First-principles data

| Formula | Symmetry | System | Theory | Remark | Result |
|---|---|---|---|---|---|
| Nb6AgHg3 | Amm2 | - | r²SCAN-L | doubtful: it includes the strain energy of another functional's geometry | enthalpy of formation 0.17 eV per atom |
| Zr2MnIr2CoAl2 | P-4m2 | - | DFT (r2SCAN) | doubtful | volume 15.8 A^3/atom |
| Ca3SO6 | R-3 | in the Ca3SeO6 lattice | TASK | - | calculated band gap Eg 4.94 eV |
| HfPdCoGa | F-43m | - | DFT (r2SCAN) | - | bulk modulus 164 GPa |